{"formula": "ordered K2S0.5Se0.5", "sg": "C2/m", "xc": "rVV10", "mean distance d_avg of the 3 nearest atoms from the K site [angstrom]": 3.193}